At the DFT (r2SCAN) level, TiAlCu3 [R-3m] (ordered R-3m structure with 57% unlike-atom pairs) (remark: doubtful: a label or description may not fit the structure that was computed) shows an E − E(R3m order, 57% unlike pairs) of -10.85 meV/atom.